According to transition-state theory on HSE06-D3(BJ)//r2SCAN+rVV10, the reaction O-H* + ZrCp(NMe2)3 → O-Zr(C5H5)(NMe2)2* + HNMe2 (ZrCp(NMe2)3 = (cyclopentadienyl)tris(dimethylamido)zirconium) at a full inhibitor layer of butanethiol (bound by BuSH + OH* → C4H9S* + H2O; 3.3 per nm²), less one molecule per cell, on amorphous HfO2 with 6.7 OH per nm² (1.19 nm² cell, gas at 10 Pa) (remark: not checked against measurements; an unconfirmed saddle; one patch of a glass that a learned potential made; with estimated vibrations) has a Arrhenius activation energy of the reaction from the adsorbed state (250 °C) of 0.39 eV, a log10 of the rate constant of the reaction from the adsorbed state in s⁻¹ (250 °C) of 6.7, a log10 of the reverse rate constant in s⁻¹ (250 °C) of 6.4 and a log10 of the reaction probability per collision (250 °C) of -3.1.